Calculated properties

According to r2SCAN+rVV10, B and La co-doped wurtzite AlN (8.33% and 8.33% of cation sites, respectively) (relaxed lattice parameters and positions (zero stress), one Al₄₀B₄La₄N₄₈ SQS, no configurational averaging) has a longitudinal sound speed along c at open circuit of 9.68 km/s. At the r²SCAN level, ZrO₂ (tetragonal, P42/nmc) with [Ge] = 12.5% of cation sites and the dopants filling consecutive cation planes normal to the FE-phase a axis one by one (Zr₂₈Ge₄O₆₄ supercell, cell shape and volume relaxed to zero stress) (remark: not checked against measurements; the tetragonal cell is distorted, and is tetragonal only on average) shows a mean optical permittivity of 4.97. According to DLPNO-CCSD(T)/CBS//B3LYP-D4 plus ωB97M-V/SMD solvation, the hydrolytic cleavage of the Si–H bond in SiH(SiH₃)₂-H (a cluster representing silicon) in liquid water (neat H₂O, associative path, 4 added explicit H₂O) (remark: this method missed its lab check; the change with temperature is unreliable) has a log10 of the Eyring rate per bond in s⁻¹ (80 °C, in pure water) of -9.6 and a log10 of the Eyring rate per bond in s⁻¹ (160 °C, in pure water) of -7.2. At the r²SCAN level, an O vacancy defect near the interface of an amorphous Al₂O₃ film with a β-Ga₂O₃(-201) substrate (1.1 Å into the β-Ga2O3 from interface 1, total charge +2, reaction: H in the O vacancy + H on a nearby anion → the vacancy + H2) (remark: one path at one site in one model; the reactants have a lower arrangement; only H's modes are counted, with one too many at the saddle; not checked against measurements) shows a zero-point correction to the forward barrier (with hydrogen) of -0.116 eV, a zero-point correction to the forward barrier (with deuterium) of -0.082 eV, a zero-point correction to the reverse barrier (with hydrogen) of -0.026 eV, a zero-point correction to the reverse barrier (with deuterium) of -0.019 eV, a zero-point correction to the reaction energy (with hydrogen) of -0.089 eV and a zero-point correction to the reaction energy (with deuterium) of -0.063 eV. According to r²SCAN, Hf₀.₅Zr₀.₅O₂ (polar orthorhombic, No. 29) doped with Sc on 6.25% of cation sites and F on 3.12% of anion sites (relaxed lattice parameters and positions (zero stress), one Hf₁₅Zr₁₅Sc₂O₆₂F₂ SQS, no configurational averaging) (remark: not checked against measurements) has a mean optical permittivity of 4.79. According to r²SCAN, a nitrogen-on-oxygen substitution adjacent to an aluminum-on-indium substitution (N(O)–Al(In)) in bixbyite indium sesquioxide in Ia-3 (ground-state configuration in each charge state) (remark: the supercell may bias an open shell's anisotropy; not checked against measurements) has a slope of the formation energy with tensile biaxial strain in the (001) plane (charge 0, minimum over orientations) of 76 meV/%, a slope of the formation energy with tensile biaxial strain in the (001) plane (charge 0, maximum over orientations) of 129 meV/%, a slope of the formation energy with tensile strain under uniaxial stress along [110] (charge 0, minimum over orientations) of 22 meV/% and a slope of the formation energy with tensile strain under uniaxial stress along [110] (charge 0, maximum over orientations) of 51 meV/%. According to ωB97X-D3(BJ), gaseous Pt(CO)2(PH3) (name: dicarbonyl(phosphine)platinum) has a Pt-C distance (center to ligand) of 1.926 Å, a Pt-P distance of 2.303 Å, a C-Pt-C angle of 129 degrees, a smallest C-Pt-P angle of 115 degrees and a largest C-Pt-P angle of 116 degrees. According to ωB97X-D3(BJ), gaseous Sb(SH)⁻ (doublet, anion of: (sulfanyl)antimony) has a Sb-S distance of 2.451 Å. At the LAK on r2SCAN geometries level, an O atom (bonded to 1 In, 1 Ga and 2 Zn; 2.62 Å from the defect) at interstitial H (charge +1; as a hydroxyl; nearest metals Ga at 2.4 Å, Zn at 2.6 Å, In at 2.6 Å, Ga at 2.7 Å and Zn at 2.9 Å) in amorphous 1:3:2 indium-gallium-zinc oxide (remark: such values missed their lab check; a learned potential made the glass) shows a quadrupole coupling C_Q of ¹⁷O of -2.55 MHz. At the r²SCAN level, glide on (111) with slip vector 1/2[1-10] in GaAs (gallium(III) arsenide) in F-43m (shuffle set, 3% tensile strain normal to the slip plane, including work against the constant normal stress) shows a slip vector length of 4.008 Å. At the optB88-vdW//r2SCAN+rVV10 level, the reaction MoF6 → MoF5* + F* on Ru(0001)-(2×2)-O (0.25 ML, hcp sites) (simulation cell cross-section 1.01 nm²) (remark: r2SCAN+rVV10 missed its lab check on barriers) shows an activation barrier (from the adsorbed state) of 0.04 eV and a transition-state energy (relative to the separated reactants) of -0.75 eV. According to HSE, an iron interstitial (Feᵢ) in MgO (magnesia) has a distance from the Fe atom to its nearest neighbour, O (charge +3) of 1.81 Å, a distance from the Fe atom to its nearest neighbour, O (charge +2) of 1.79 Å, a distance from the Fe atom to its nearest neighbour, O (charge +1) of 1.77 Å and a distance from the Fe atom to its nearest neighbour, O (charge 0) of 1.74 Å. According to ωB97M-V//ωB97X-D3(BJ), gas-phase fragmentation of the CH⁻ anion to C⁻ and atomic H (remark: not checked against measurements) has a dissociation energy at 0 K of 3.37 eV. At the r2SCAN+rVV10 level, the reaction O-H* + InMe3 → O-InMe2* + CH4 (first ligand exchange) on α-cristobalite SiO₂(101) with 4.9 Q3 silanols (single Si-OH) per nm² (periodic surface cell, 1.63 nm²) (remark: this method missed its lab check on barriers) shows an activation barrier (from the adsorbed state) of 0.55 eV, a transition-state energy (relative to the separated reactants) of -0.32 eV, a reverse barrier (from the adsorbed products) of 1.78 eV and an overall barrier (largest rise from any state to a later one, desorption included) of 0.55 eV. According to transition-state theory on CCSD(T)//PBE0-D3(BJ), the gas-phase reaction GaMe2(OiPr) → GaMe2(OH) + propene (remark: not checked against measurements) has a log10 of the high-pressure rate constant in s⁻¹ (200 °C) of -15.7, a log10 of the high-pressure rate constant in s⁻¹ (300 °C) of -10.5 and a log10 of the high-pressure rate constant in s⁻¹ (400 °C) of -6.9. According to r²SCAN, an O atom (bonded to 1 In, 1 Ga and 2 Zn; 3.06 Å from the defect) at an O vacancy holding two H (charge +2; as one H on metal and a hydroxyl; the missing O was bonded to 1 In, 1 Ga and 1 Zn; nearest metals Ga at 1.8 Å, In at 2.4 Å, Zn at 2.5 Å, Zn at 3.0 Å and Ga at 3.6 Å) in InGaZnO₄ in the amorphous phase (remark: not checked against measurements; a learned potential made the glass; without the cell's charged background, about 0.2 eV higher per unit of positive charge; with the core hole its sign may differ) has an initial-state O 1s binding-energy shift (relative to its element's mean in the defect-free film) of -0.17 eV and an initial-state O 1s binding-energy shift (relative to the same atom without the defect) of 0.33 eV. According to ωB97M-V//ωB97X-D3(BJ), gaseous Co(SiCl3)(CO)4 (name: tetracarbonyl(trichlorosilyl)cobalt) has a Si 3p share of the extra electron's orbital in the relaxed anion of 4 %, a share of the extra electron's orbital in the relaxed anion that lies outside the free atoms' occupied shells of 4 % and a root-mean-square radius of the extra electron's orbital in the relaxed anion of 2.1 Å. According to HSE06 on r2SCAN+rVV10 geometries, magnesium-doped Hf₀.₅Zr₀.₅O₂, antipolar orthorhombic phase (Pbca), 3.12% of cation sites doped, 1.56% of oxygen sites vacant as compensation (in-plane lattice fixed to the polar phase's (111) plane at -3% biaxial strain, most stable orientation of this phase, one Zr₁₆Hf₁₅MgO₆₃ special quasirandom structure) (remark: not checked against measurements) has an energy relative to the polar Pca21 film of -17.7 meV per formula unit. At the r²SCAN level, monoclinic HfO₂, space group P21/c, with La on 6.25% and Ta on 6.25% of cation sites (relaxed lattice parameters and positions (zero stress), one Hf₂₈La₂Ta₂O₆₄ SQS, no configurational averaging) (remark: not checked against measurements) shows a mean optical permittivity of 4.60. According to r2SCAN+rVV10, a single Co adatom on Cu(111) with In in a quarter of its top layer (remark: not checked against measurements; the added element's arrangement is assumed) has a hopping diffusion barrier in the easiest direction of 0.551 eV. At the LAK on r2SCAN geometries level, an O atom (bonded to 1 In and 2 Ga; 3.07 Å from the defect) at an O vacancy holding two H (charge +2; as one H on metal and a hydroxyl; the missing O was bonded to 1 In, 2 Ga and 1 Zn; nearest metals Zn at 1.8 Å, In at 2.0 Å, Ga at 2.4 Å, Ga at 2.8 Å and Ga at 3.2 Å) in amorphous 1:2:1 indium-gallium-zinc oxide (remark: such values missed their lab check; a learned potential made the glass; includes a lasting rearrangement of the glass) shows a quadrupole coupling C_Q of ¹⁷O of 5.35 MHz. According to optB88-vdW//rev-vdW-DF2, H₂ on the mixed nitrogen/titanium-terminated TiN (100) surface (remark: the same calculation in rev-vdW-DF2 missed its lab check) has an adsorption energy (negative if bound) of -0.13 eV. According to optB88-vdW//rev-vdW-DF2, CH₃N(C)CH₂CN(CH₂)CH₃ on Ni(111) (remark: the same calculation in rev-vdW-DF2 missed its lab check) has a formation energy (against CH4(g), NH3(g) and H2(g)) of 6.29 eV. At the binary-encounter-Bethe (BEB) theory on Hartree-Fock orbitals with an ωB97M-V threshold level, gaseous Zn(OH)(hfac) (name: (hexafluoroacetylacetonato)(hydroxo)zinc) (remark: not checked against measurements) shows a total electron-impact ionization cross section at 100 eV of 18.4 Å², a total electron-impact ionization cross section at 200 eV of 17.1 Å², a total electron-impact ionization cross section at 500 eV of 11.5 Å² and a total electron-impact ionization cross section at 1000 eV of 7.42 Å².